Simulation summary

- Rb2GdIrO6 in Fm-3m: r2SCAN meta-GGA per-atom electron population of the occupied Rb(4p) states 5.9, Rb 4p-band center vs. EF (occupied states) -9.29 eV, per-atom electron population of the occupied Gd(5d) states 1.3, Gd 5d-band center vs. EF (occupied states) -3.30 eV, per-atom electron population of the occupied Gd(4f) states 7.1, Gd 4f-band center vs. EF (occupied states) -3.10 eV
- LiCdTeI in R3m: r2SCAN+rVV10 per-atom electron population of the occupied Cd(4d) states 10, centre of gravity of the occupied Cd 4d states with respect to the top of the valence band -8.13 eV, per-atom electron population of the occupied Te(5s) states 1.9, centre of gravity of the occupied Te 5s states with respect to the top of the valence band -10.37 eV, per-atom electron population of the occupied Te(5p) states 5.1, centre of gravity of the occupied Te 5p states with respect to the top of the valence band -1.54 eV
- tetragonal La2Pd3PtSi4 in P-4m2, #115: r2SCAN meta-GGA per-atom electron population of the occupied La(5d) states 2.2, La 5d-band center vs. EF (occupied states) -2.71 eV, per-atom electron population of the occupied La(4f) states 0.2, La 4f-band center vs. EF (occupied states) -2.19 eV, per-atom electron population of the occupied Pd(4d) states 9.2, Pd 4d-band center vs. EF (occupied states) -4.09 eV
- orthorhombic Mg4AuIn in Pmmm, #47: r2SCAN meta-GGA per-atom electron population of the occupied Au(5d) states 9.8, Au 5d-band center vs. EF (occupied states) -4.94 eV, per-atom electron population of the occupied In(5s) states 1.6, In 5s-band center vs. EF (occupied states) -5.49 eV, per-atom electron population of the occupied In(5p) states 3.4, In 5p-band center vs. EF (occupied states) -2.16 eV
- tetragonal Y2Ir4AlSn3 in P-4m2, #115: r2SCAN meta-GGA per-atom electron population of the occupied Sn(5s) states 1.3, Sn 5s-band center vs. EF (occupied states) -8.45 eV, per-atom electron population of the occupied Sn(5p) states 2.8, Sn 5p-band center vs. EF (occupied states) -3.80 eV
- cubic ZrCoRhZn in F-43m, #216: r2SCAN meta-GGA per-atom electron population of the occupied Zr(4d) states 3.2, Zr 4d-band center vs. EF (occupied states) -2.61 eV, per-atom electron population of the occupied Co(3d) states 7.9, Co 3d-band center vs. EF (occupied states) -1.73 eV, per-atom electron population of the occupied Rh(4d) states 8.4, Rh 4d-band center vs. EF (occupied states) -2.78 eV
- tetragonal Sr2Pt3SnGe4 in P-4m2, #115: r2SCAN meta-GGA per-atom electron population of the occupied Pt(5d) states 9.1, Pt 5d-band center vs. EF (occupied states) -3.66 eV, per-atom electron population of the occupied Sn(5s) states 1.4, Sn 5s-band center vs. EF (occupied states) -7.80 eV, per-atom electron population of the occupied Sn(5p) states 2.6, Sn 5p-band center vs. EF (occupied states) -4.23 eV
- Ba8PtAg2 in C2/m: r2SCAN meta-GGA per-atom electron population of the occupied Ba(5p) states 6.0, Ba 5p-band center vs. EF (occupied states) -14.64 eV, per-atom electron population of the occupied Pt(5d) states 9.5, Pt 5d-band center vs. EF (occupied states) -3.22 eV, per-atom electron population of the occupied Ag(4d) states 9.9, Ag 4d-band center vs. EF (occupied states) -5.03 eV
- monoclinic BiSbAs in C2/m, #12: r2SCAN+rVV10 per-atom electron population of the occupied Bi(6s) states 1.9, Bi 6s-band center vs. EF (occupied states) -11.18 eV, per-atom electron population of the occupied Bi(6p) states 2.9, Bi 6p-band center vs. EF (occupied states) -3.35 eV, per-atom electron population of the occupied Sb(5s) states 1.8, Sb 5s-band center vs. EF (occupied states) -9.55 eV
- Sr2AcRuO6 in P21/c: r2SCAN meta-GGA per-atom electron population of the occupied O(2p) states 4.9, centre of gravity of the occupied O 2p states with respect to the top of the valence band -2.21 eV
- hexagonal CaPd2Ag3 in P6/mmm, #191: r2SCAN meta-GGA per-atom electron population of the occupied Pd(4d) states 9.6, Pd 4d-band center vs. EF (occupied states) -2.18 eV, per-atom electron population of the occupied Ag(4d) states 9.9, Ag 4d-band center vs. EF (occupied states) -4.72 eV
- triclinic C6H2O2N2Cl2 in P-1, #2: r2SCAN+rVV10 per-atom electron population of the occupied N(2p) states 2.4, centre of gravity of the occupied N 2p states with respect to the top of the valence band -5.38 eV, per-atom electron population of the occupied Cl(3p) states 5.0, centre of gravity of the occupied Cl 3p states with respect to the top of the valence band -3.55 eV
- CaMg2CrN4 in Pmn21: r2SCAN meta-GGA per-atom electron population of the occupied Cr(3d) states 4.2, centre of gravity of the occupied Cr 3d states with respect to the top of the valence band -3.35 eV, per-atom electron population of the occupied N(2p) states 4.5, centre of gravity of the occupied N 2p states with respect to the top of the valence band -2.08 eV
- monoclinic BaMnF5 in C2/c, #15: r2SCAN+U per-atom electron population of the occupied Ba(5p) states 6.0, centre of gravity of the occupied Ba 5p states with respect to the top of the valence band -10.19 eV, per-atom electron population of the occupied Mn(3d) states 4.8, centre of gravity of the occupied Mn 3d states with respect to the top of the valence band -3.21 eV, per-atom electron population of the occupied F(2p) states 5.7, centre of gravity of the occupied F 2p states with respect to the top of the valence band -3.16 eV
- Cd(BF4)I in C2/m: r2SCAN+rVV10 per-atom electron population of the occupied F(2p) states 5.6, centre of gravity of the occupied F 2p states with respect to the top of the valence band -4.84 eV
- SrPdAgGa2 in P4/nmm: r2SCAN meta-GGA per-atom electron population of the occupied Ga(4p) states 2.4, Ga 4p-band center vs. EF (occupied states) -2.55 eV
- triclinic SmMn(SeO3)2Cl in P-1, #2: r2SCAN+U per-atom electron population of the occupied Sm(5d) states 1.1, centre of gravity of the occupied Sm 5d states with respect to the top of the valence band -3.82 eV, per-atom electron population of the occupied Mn(3d) states 5.2, centre of gravity of the occupied Mn 3d states with respect to the top of the valence band -2.31 eV, per-atom electron population of the occupied Se(4p) states 2.1, centre of gravity of the occupied Se 4p states with respect to the top of the valence band -5.44 eV
- Mg2HfFe9 in R-3m: r2SCAN meta-GGA per-atom electron population of the occupied Hf(5d) states 3.1, Hf 5d-band center vs. EF (occupied states) -2.48 eV, per-atom electron population of the occupied Fe(3d) states 6.8, Fe 3d-band center vs. EF (occupied states) -2.43 eV
- monoclinic KGdSiS4 in P21, #4: r2SCAN+rVV10 per-atom electron population of the occupied K(3p) states 6.0, centre of gravity of the occupied K 3p states with respect to the top of the valence band -12.68 eV, per-atom electron population of the occupied Gd(5d) states 1.7, per-atom electron population of the occupied Gd(4f) states 7.1, centre of gravity of the occupied Gd 4f states with respect to the top of the valence band -4.08 eV, per-atom electron population of the occupied Si(3p) states 2.2
- La11Ru3C18 in R-3: r2SCAN meta-GGA per-atom electron population of the occupied La(5d) states 1.8, La 5d-band center vs. EF (occupied states) -3.35 eV, per-atom electron population of the occupied La(4f) states 0.2, La 4f-band center vs. EF (occupied states) -2.57 eV, per-atom electron population of the occupied Ru(4d) states 7.0, Ru 4d-band center vs. EF (occupied states) -3.59 eV
- rhombohedral Rb3(B12H12)Br in R-3m, #166: r2SCAN meta-GGA per-atom electron population of the occupied Rb(4p) states 6.0, centre of gravity of the occupied Rb 4p states with respect to the top of the valence band -9.13 eV, per-atom electron population of the occupied B(2p) states 2.5, per-atom electron population of the occupied H(1s) states 1.0, centre of gravity of the occupied H 1s states with respect to the top of the valence band -2.99 eV, per-atom electron population of the occupied Br(4p) states 5.8
- SrCaB5O9Cl·H2O in P1: r2SCAN meta-GGA per-atom electron population of the occupied H(1s) states 0.4, centre of gravity of the occupied H 1s states with respect to the top of the valence band -7.19 eV, per-atom electron population of the occupied B(2p) states 1.1, centre of gravity of the occupied B 2p states with respect to the top of the valence band -5.15 eV, per-atom electron population of the occupied O(2p) states 5.0, centre of gravity of the occupied O 2p states with respect to the top of the valence band -3.14 eV
- orthorhombic Ba2GaTiTe5 in Cmc21, #36: r2SCAN+rVV10 per-atom electron population of the occupied Ba(5p) states 6.0, centre of gravity of the occupied Ba 5p states with respect to the top of the valence band -13.50 eV, per-atom electron population of the occupied Ga(4s) states 1.2, centre of gravity of the occupied Ga 4s states with respect to the top of the valence band -7.36 eV, per-atom electron population of the occupied Ga(4p) states 1.9, per-atom electron population of the occupied Ti(3d) states 2.7
- C6H9NO5S in P21: r2SCAN+rVV10 per-atom electron population of the occupied N(2p) states 3.9, centre of gravity of the occupied N 2p states with respect to the top of the valence band -7.76 eV, per-atom electron population of the occupied S(3p) states 1.3, centre of gravity of the occupied S 3p states with respect to the top of the valence band -7.00 eV